When substitutional Mn on the La site in hexagonal lanthanum sesquioxide (#164) (net magnetization 4 μB (q = 0), 5 μB (q = -1)) is calculated with HSE06, the transition level above valence band (0/-1) is 2.30 eV and the transition level below conduction band (0/-1) is 2.94 eV.
When an O interstitial adjacent to an O interstitial in corundum (aluminum(III) oxide) (charge -1, spin 1/2, about C1 symmetry, nucleus: O with 4 Al at 1.81 to 2.03 Å, 4.05 Å from the atom with the most spin) is calculated with HSE06 (remark: this charge is never the stable one), the principal ¹⁷O hyperfine value (smallest in size) is -18.0 MHz, the principal ¹⁷O hyperfine value (middle in size) is -18.0 MHz, the principal ¹⁷O hyperfine value (largest in size) is -37.8 MHz and the core-polarization part of the isotropic ¹⁷O hyperfine coupling is 4.92 MHz.